AlIn3B2N6 (Amm2) by rev-vdW-DF2 -> enthalpy of formation 0.34 eV atom⁻¹
Cs2CuInBr6 (I4/mmm) by PBE -> electron effective mass m* 1.05 m_0
NbCuO3 (R-3c) by RPBE (remark: doubtful: it includes the strain energy of another functional's geometry) -> enthalpy of formation -1.73 eV atom⁻¹
zinc silicon nitride (P3m1) by PBE -> harmonic mean of the directional hole effective masses 0.589 m_0, VRH shear modulus G 91.48 GPa, isotropic Young's modulus in the Voigt–Reuss–Hill (VRH) scheme 232.3 GPa, stiffness matrix element C11 300.8 GPa, stiffness matrix element C12 114.5 GPa
CsCl-type CsH (Pm-3m) by PBE (remark: without LO-TO splitting) -> ω_max(Γ) 286 cm^-1
ZrSn2GeO8 (Pmm2) by HSEsol -> computed band-gap energy 2.05 eV
VTa2Ti2N5 (I4mm) by PET-OMat-S (machine-learned potential) (remark: without LO-TO splitting) -> ω_max(Γ) 655 cm^-1
Fe2Mn (P-3m1), (0001) plane strained biaxially by -1.5% by PET-OMat-S (machine-learned potential) (remark: without LO-TO splitting) -> ω_max(Γ) 248 cm^-1
BiRuO3 (R3c) by HSEsol -> computed band-gap energy 0.00 eV
GaIn2As3 (Imm2), (001) plane strained biaxially by +2% by PBE+D3 -> ΔE vs. the undeformed cell 4.975 meV/atom, average of the two in-plane principal stresses (tension taken as positive) 1.447 GPa
Fe4CdCaO8 (R3m) by PBE -> net magnetization 0.57 μB/atom
nickel oxide (R-3m) by PBEsol -> highest spin moment of any atom 1.264 μB [experiment: ordered moment 1.8 μB (NaCl type, rhombohedrally distorted, for Ni)]